Computed values

r2SCAN+rVV10 run on Zr(0001) on a NaLuS2(0001) substrate, fit 3 (remark: this method failed a lab check: work of separation) finished: work per unit area to separate the interface into two free surfaces = 0.418 J/m²
r2SCAN+rVV10 run on AlB2-type YSi2(10-10) on a Sr3Sn2O7(100) substrate (remark: this method failed a lab check: work of separation) finished: work per unit area to separate the interface into two free surfaces = 0.806 J/m²